Simulation summary

reaction MoO2Br2* + SiH3* → MoO2Br* + SiH3Br* on Mo/Si-terminated tetragonal MoSi2(110) by rev-vdW-DF2 (remark: close to its periodic image, so may depend on the cell's size) => length of the breaking Mo-Br bond in the transition state 4.67 Å, TS Br···Si distance (bond formation) 3.15 Å, imaginary frequency of the transition state (magnitude, rigid slab) 60 cm-1, net adsorbate charge at the transition state from Bader analysis -1.20 e, ZPE correction to the forward barrier 0.00 eV